Simulation summary

r2SCAN, against HSE06's band edges gives a substitutional phosphorus impurity at the sulfur site in Tl4BeAl4Si2S13 [I-4c2, no. 120] an acceptor transition level of the dopant relative to the valence-band maximum of 0.81 eV and a deepest defect level measured from the nearest band edge of 0.81 eV.